| formula | case | method | QTAIM atomic charge of Be in the ground state [e] |
|---|---|---|---|
| cubic GaAs | Be-vacancy pair (Be_Ga–Va_As), charge +2, atom: Be with 3 As at 2.21 Å, part of the defect | r²SCAN | 1.55 |